Simulation summary

crystal; theory; valence band offset (film relative to the substrate) [eV]; conduction band offset (film relative to the substrate) [eV]
hexagonal CdS (11-20)/tetragonal CuAlS2 (110) heterointerface; r2SCAN+rVV10 with HSE06 band edges; -0.833; -1.78